Simulation summary

When the recoil ejection of Zr from the surface of rearranged form of bare monoclinic ZrO2(001) (kick along the outward normal to the Zr atom, which has 5 Zr-O bonds to the surface and lies 0.92 Å below the highest atom, 1.07 nm² cell at 0 K) is calculated with r2SCAN, the mean zirconium-oxygen bond length to the surface before the kick is 2.07 Å, the net Bader charge of the kicked zirconium atom prior to recoil is 2.58 e and the average Bader charge on the bonded O neighbours prior to recoil is -1.30 e.